Simulation summary

We ran r2SCAN+rVV10 on Li₂CaZrCl₈ [P-1, No. 2] and found that its volume is 24.9 Å³/atom.

When Mn₂Rh₉Cu [P4/mmm, No. 123] is calculated with r2SCAN, the volume is 13.6 Å³/atom.

We ran r2SCAN+U+rVV10 on Tl₂BaMoCl₈ [P2/m, No. 10] and found that its volume is 29.9 Å³/atom.

We ran r2SCAN on Sc₃BiP₂ [P6₃/mmc, No. 194] and found that its volume is 21.2 Å³/atom.

When Tl3CuO2 [Pnnm] is calculated with r2SCAN+rVV10, the volume is 21.4 Å³/atom.

We ran r2SCAN on V12MoSi3 [Pmmm] and found that its volume is 13.1 Å³/atom.

We ran r2SCAN on Rh5Cu2GaB2 [P4/mbm] and found that its volume is 12.1 Å³/atom.

We ran r2SCAN on Tm3Pt4 [R-3] and found that its volume is 19.5 Å³/atom.

When Zr₅Fe₄Zn [P4/mmm, No. 123] is calculated with r2SCAN, the volume is 16.7 Å³/atom.

We ran r2SCAN+U on K₂NaPuF₆ [P2₁/c, No. 14] and found that its volume is 17.3 Å³/atom.

When YMgRhAg [F-43m, No. 216] is calculated with r2SCAN, the volume is 19.2 Å³/atom.

When La₈Co₄In [C2/m, No. 12] is calculated with r2SCAN, the volume is 27.8 Å³/atom.